When a H_i center in Zn4SiTe6 [P-42_1m, tetragonal] is calculated with r2SCAN+rVV10, against HSE06's band edges, the defect's donor level, below the conduction-band bottom is 1.03 eV, the defect's acceptor level, above the valence-band top is 0.95 eV and the defect's deepest level, from the nearer band edge is 0.95 eV.